{"compound": "Cs2SiO2S", "space_group": "#12", "method": "r²SCAN+rVV10", "volumetric mass density [g/cm³]": 3.84, "energy relative to competing phases [meV/atom]": 73, "cohesive energy E_c [eV atom⁻¹]": 4.68}
{"compound": "CaSr3Si4O12", "space_group": "#5", "method": "DFT (r2SCAN)", "volumetric mass density [g/cm³]": 3.73, "energy relative to competing phases [meV/atom]": 94, "cohesive energy E_c [eV atom⁻¹]": 6.19}
{"compound": "CoMg2H5", "space_group": "#107", "method": "DFT (r2SCAN)", "volumetric mass density [g/cm³]": 2.93, "energy relative to competing phases [meV/atom]": 12, "cohesive energy E_c [eV atom⁻¹]": 2.76, "experiment": "CoMg2H5 (P4/nmm): density 2.882 g/cm³"}
{"compound": "Y2SiS", "space_group": "#166", "method": "r²SCAN+rVV10", "volumetric mass density [g/cm³]": 4.27, "energy relative to competing phases [meV/atom]": 59, "cohesive energy E_c [eV atom⁻¹]": 5.75, "density of states at the Fermi level [per eV per atom]": 0.21}
{"compound": "Ruddlesden–Popper Mn2Ca3O7", "space_group": "#36", "method": "r²SCAN+U", "volumetric mass density [g/cm³]": 4.28, "energy relative to competing phases [meV/atom]": 5}
{"compound": "Si2ON2", "space_group": "#36", "method": "r²SCAN+rVV10", "volumetric mass density [g/cm³]": 2.83, "energy relative to competing phases [meV/atom]": -17, "cohesive energy E_c [eV atom⁻¹]": 6.29, "experiment": "density 2.8 g/cm³ (theoretical (fully dense) density)"}
{"compound": "cavoite (V3CaO7)", "method": "DFT (r2SCAN)", "volumetric mass density [g/cm³]": 3.54, "energy relative to competing phases [meV/atom]": 10, "cohesive energy E_c [eV atom⁻¹]": 6.11}
{"compound": "Ti12KSe16", "space_group": "#2", "method": "DFT (r2SCAN)", "volumetric mass density [g/cm³]": 5.04, "energy relative to competing phases [meV/atom]": -14, "cohesive energy E_c [eV atom⁻¹]": 4.76, "density of states at the Fermi level [per eV per atom]": 0.26}
{"compound": "GeV3O9", "space_group": "#9", "method": "r²SCAN+U", "volumetric mass density [g/cm³]": 3.24, "energy relative to competing phases [meV/atom]": 54}
{"compound": "Cu3K2CsAs2", "space_group": "#166", "method": "DFT (r2SCAN)", "volumetric mass density [g/cm³]": 4.40, "energy relative to competing phases [meV/atom]": -19, "cohesive energy E_c [eV atom⁻¹]": 2.88}
{"compound": "NiSc3C4", "space_group": "#71", "method": "DFT (r2SCAN)", "volumetric mass density [g/cm³]": 4.52, "energy relative to competing phases [meV/atom]": -11, "cohesive energy E_c [eV atom⁻¹]": 6.43, "density of states at the Fermi level [per eV per atom]": 0.21}
{"compound": "anti-K2NiF4-type Bi2Ca4O", "method": "r²SCAN+rVV10", "volumetric mass density [g/cm³]": 5.40, "energy relative to competing phases [meV/atom]": -65, "cohesive energy E_c [eV atom⁻¹]": 4.16}
{"compound": "GaNbGe", "space_group": "#43", "method": "DFT (r2SCAN)", "volumetric mass density [g/cm³]": 8.00, "energy relative to competing phases [meV/atom]": 26, "cohesive energy E_c [eV atom⁻¹]": 4.72, "density of states at the Fermi level [per eV per atom]": 0.30}
{"compound": "(NH4)2Cu(C2O4)2", "space_group": "#14", "method": "r²SCAN+rVV10", "volumetric mass density [g/cm³]": 2.17, "energy relative to competing phases [meV/atom]": 60, "cohesive energy E_c [eV atom⁻¹]": 4.64}
{"compound": "Cr3Si-type PtTi3", "method": "DFT (r2SCAN)", "volumetric mass density [g/cm³]": 8.82, "energy relative to competing phases [meV/atom]": -117, "cohesive energy E_c [eV atom⁻¹]": 5.63, "density of states at the Fermi level [per eV per atom]": 0.71}
{"compound": "Pt6LaB2", "space_group": "#166", "method": "DFT (r2SCAN)", "volumetric mass density [g/cm³]": 15.57, "energy relative to competing phases [meV/atom]": 28, "cohesive energy E_c [eV atom⁻¹]": 6.33, "density of states at the Fermi level [per eV per atom]": 0.34}
{"compound": "Pb2Cd2As3P", "space_group": "#5", "method": "r²SCAN+rVV10", "volumetric mass density [g/cm³]": 6.46, "energy relative to competing phases [meV/atom]": 133, "cohesive energy E_c [eV atom⁻¹]": 2.71, "density of states at the Fermi level [per eV per atom]": 0.00}
{"compound": "NbTiAlO6", "space_group": "#7", "method": "DFT (r2SCAN)", "volumetric mass density [g/cm³]": 4.69, "energy relative to competing phases [meV/atom]": 32, "cohesive energy E_c [eV atom⁻¹]": 6.65}
{"compound": "CsTe4", "space_group": "#14", "method": "r²SCAN+rVV10", "volumetric mass density [g/cm³]": 5.27, "energy relative to competing phases [meV/atom]": 0, "cohesive energy E_c [eV atom⁻¹]": 2.64}
{"compound": "FeCuO3", "space_group": "#51", "method": "r²SCAN+U", "volumetric mass density [g/cm³]": 5.13, "energy relative to competing phases [meV/atom]": 371, "density of states at the Fermi level [per eV per atom]": 0.26}
{"compound": "Ca5Ge3", "space_group": "#140", "method": "DFT (r2SCAN)", "volumetric mass density [g/cm³]": 3.18, "energy relative to competing phases [meV/atom]": 2, "cohesive energy E_c [eV atom⁻¹]": 3.49, "density of states at the Fermi level [per eV per atom]": 0.21, "experiment": "density 3.16 g/cm³ (Cr5B3 type, single crystal, X-ray density)"}
{"compound": "Cd2Hg", "space_group": "#139", "method": "DFT (r2SCAN)", "volumetric mass density [g/cm³]": 10.32, "energy relative to competing phases [meV/atom]": -2, "cohesive energy E_c [eV atom⁻¹]": 0.87, "density of states at the Fermi level [per eV per atom]": 0.28}
{"compound": "ordered SnTe0.5Se0.5", "space_group": "#166", "method": "DFT (r2SCAN)", "volumetric mass density [g/cm³]": 6.21, "energy relative to competing phases [meV/atom]": 32, "cohesive energy E_c [eV atom⁻¹]": 3.16, "density of states at the Fermi level [per eV per atom]": 0.00}
{"compound": "Hg3AsBr3", "space_group": "#62", "method": "r²SCAN+rVV10", "volumetric mass density [g/cm³]": 7.53, "energy relative to competing phases [meV/atom]": 13, "cohesive energy E_c [eV atom⁻¹]": 1.80}
{"compound": "arsenopyrite-type RuSbTe", "method": "r²SCAN+rVV10", "volumetric mass density [g/cm³]": 8.80, "energy relative to competing phases [meV/atom]": 16, "cohesive energy E_c [eV atom⁻¹]": 4.37, "experiment": "density 8.87 g/cm³ (arsenopyrite type, 298 K, X-ray density)"}
{"compound": "Zn2Pd3Sr", "space_group": "#191", "method": "DFT (r2SCAN)", "volumetric mass density [g/cm³]": 8.16, "energy relative to competing phases [meV/atom]": -35, "cohesive energy E_c [eV atom⁻¹]": 3.52, "density of states at the Fermi level [per eV per atom]": 0.27}
{"compound": "rock-salt KF", "method": "DFT (r2SCAN)", "volumetric mass density [g/cm³]": 2.57, "energy relative to competing phases [meV/atom]": -549, "cohesive energy E_c [eV atom⁻¹]": 3.79, "experiment": "density 2.48 g/cm³ (cubic, 298 K), cohesive energy 3.81 eV per atom"}
{"compound": "Cs2CrSe3", "space_group": "Cmcm", "method": "DFT (r2SCAN)", "volumetric mass density [g/cm³]": 4.49, "energy relative to competing phases [meV/atom]": 39, "cohesive energy E_c [eV atom⁻¹]": 3.15, "density of states at the Fermi level [per eV per atom]": 0.42}
{"compound": "delafossite GaCuO2", "method": "r²SCAN+rVV10", "volumetric mass density [g/cm³]": 6.36, "energy relative to competing phases [meV/atom]": -10, "cohesive energy E_c [eV atom⁻¹]": 4.77, "experiment": "density 6.034 g/cm³ (X-ray)"}
{"compound": "Mg3HgTe4", "space_group": "P-43m", "method": "r²SCAN+rVV10", "volumetric mass density [g/cm³]": 4.83, "energy relative to competing phases [meV/atom]": 10, "cohesive energy E_c [eV atom⁻¹]": 2.83}
{"compound": "chalcopyrite InAgS2", "space_group": "#122", "method": "r²SCAN+rVV10", "volumetric mass density [g/cm³]": 4.91, "energy relative to competing phases [meV/atom]": -10, "cohesive energy E_c [eV atom⁻¹]": 3.55, "experiment": "density 5 g/cm³ (chalcopyrite, low-temperature form)"}
{"compound": "Rh3FeZr8", "space_group": "#21", "method": "DFT (r2SCAN)", "volumetric mass density [g/cm³]": 7.69, "energy relative to competing phases [meV/atom]": 37, "cohesive energy E_c [eV atom⁻¹]": 5.97, "density of states at the Fermi level [per eV per atom]": 1.17}